Calculations on Ba4Ga6Al8SiGe (I-42m) with HSE06 hybrid DFT yield an energy of mixing from Ba2Ga3Al4Ge and Ba2Ga3Al4Si in the P-4m2 structure of -0.483 meV/atom.